First-principles data

formula & space group & functional & result \\
\hline
Y3Sc5O4 & C2 & r2SCAN meta-GGA & electronic DOS in a window of about ±0.4 eV centered on the Fermi energy 0.620 states/eV per atom; maximum zone-centre vibrational frequency of the computational cell 463.3 1/cm; energy of mixing ΔE_mix (reference states: Sc2O and Y2O, both in space group I41/amd) 47.67 meV/atom \\
rhombohedral NiMo3Se8 & R-3 & DFT-LDA & electronic DOS in a window of about ±0.4 eV centered on the Fermi energy 0.796 states/eV per atom; spin polarization P close to the Fermi level -6.20 %; maximum site-projected spin moment 1.033 μB \\